{"compound": "LiLaTiO4", "space_group": "Ama2", "method": "HSE06", "computed band gap [eV]": 5.90}
{"compound": "OsTe2", "space_group": "Pnnm", "method": "HSE06", "computed band gap [eV]": 1.12}
{"compound": "Y2B4O8(C2O4)", "space_group": "P-1", "method": "r²SCAN", "computed band gap [eV]": 3.77}
{"compound": "RbMoF4", "space_group": "P4/mbm", "method": "r²SCAN", "computed band gap [eV]": 2.19}